Simulation summary

Q: What does a collision-limit estimate on CCSD(T)//PBE0-D3(BJ) give for the gas-phase reaction FeF → Fe + F (remark: not checked against measurements; a ground state's spin is unsure)?
A: The log10 of an upper bound on the high-pressure rate constant in s⁻¹ (200 °C) is -34.4, the log10 of an upper bound on the high-pressure rate constant in s⁻¹ (300 °C) is -25.7 and the log10 of an upper bound on the high-pressure rate constant in s⁻¹ (400 °C) is -19.7.

Task: estimate the r²SCAN result for the 19 non-hydroxyl O atoms (those within 4 Å of the defect) at an O vacancy holding two H (charge +2; as one H on metal and a hydroxyl; the missing O was bonded to 2 In and 2 Zn; nearest metals In at 2.2 Å, In at 2.6 Å, Zn at 2.7 Å, Zn at 3.0 Å and In at 3.8 Å) in amorphous InGaZnO_x (In/Ga/Zn molar ratio 2/1/2) (remark: not checked against measurements; a learned potential made the glass; the structure isn't a minimum in HSE06; without the cell's charged background, about 0.2 eV higher per unit of positive charge).
Answer: mean initial-state O 1s binding-energy shift (relative to the same atoms without the defect) 0.09 eV

Q: What does r2SCAN+rVV10 give for the clean α-Al₂O₃(0001) surface with an adsorbed Mg_6 cluster (lowest-energy geometry found, no chemical reaction with the support) (remark: this method missed its lab check; the flat form isn't level)?
A: The binding energy per atom against isolated adatoms (positive if bound) is 0.16 eV, the energy to detach one atom as an isolated adatom is 0.10 eV, the energy per atom relative to the bulk metal is -0.04 eV, the binding energy per atom against free atoms (positive if bound) is 1.86 eV, the energy to split into adsorbed clusters of 4 and 2 atoms is 0.78 eV and the energy to split into adsorbed clusters of 3 and 3 atoms is -0.11 eV.

Q: What does r2SCAN+rVV10 give for non-polar orthorhombic HfO₂ (space group Pbcn) doped with 3.12 cat.% Mg and charge-balanced by oxygen vacancies on 1.56% of oxygen sites (cell and ions relaxed to zero stress, single Hf₃₁MgO₆₃ SQS cell)?
A: The effective coordination number of Mg is 4.9, the mean bond length of Mg is 2.034 Å, the effective coordination number of Hf is 5.8, the mean bond length of Hf is 2.077 Å, the effective coordination number of O is 2.9 and the mean bond length of O is 2.077 Å.

Q: What does HSE give for Al on Ga's site next to N on O's site in InGaZnO4 [P2/m] (Ga and Zn ordered in rows, charge +2, spin 1/2, on the O site with 2 Ga and 2 Zn at a mean 1.99 Å, about Cs symmetry, nucleus: O with 2 Ga at 1.86 to 1.93 Å and 1 Zn at 2.06 Å, 3.09 Å from the atom with the most spin, mean of 2 alike)?
A: The net p spin on the atom (in its PAW sphere) is 0.009 electrons.

Q: What does GGA-PBEsol give for Ga₉Pt₂Y₃ [#71] (r²SCAN geometry, a < b < c setting)?
A: The product ρλ of resistivity and mean free path (constant mean free path, along a) is 15.9 ×10⁻¹⁶ Ω m², the product ρλ of resistivity and mean free path (constant mean free path, along b) is 17.7 ×10⁻¹⁶ Ω m², the product ρλ of resistivity and mean free path (constant mean free path, along c) is 36.0 ×10⁻¹⁶ Ω m² and the product ρλ of resistivity and mean free path (constant mean free path, from the conductivity's mean over directions) is 20.4 ×10⁻¹⁶ Ω m².

Q: What does transition-state theory on r2SCAN+rVV10 give for the reaction O-H* + Ru(acac)3 → O-Ru(acac)2* + Hacac (Ru(acac)3 = tris(acetylacetonato)ruthenium) at a full inhibitor layer of bis(dimethylamino)dimethylsilane (bound by SiMe2(NMe2)2 + H* → SiC4H12N* + C2H7N; 2.1 per nm²), less one molecule per cell, on amorphous SiO₂ surface with an OH density of 4.1 nm⁻² (supercell area 1.45 nm², p_gas = 10 Pa) (remark: not checked against measurements; one patch of a glass that a learned potential made; the reference layer relaxed to a lower form; the slab has a lower form; with estimated vibrations)?
A: The log10 of the rate constant of desorption of the gaseous product in s⁻¹ (250 °C) is 6.8 and the log10 of the reaction probability per collision (250 °C) is -11.2.

Q: What does ωB97M-V//ωB97X-D3(BJ) give for the gas-phase dissociation SnHI⁺ → SnI⁺ + H (remark: not checked against measurements)?
A: The dissociation energy at 0 K is 0.80 eV.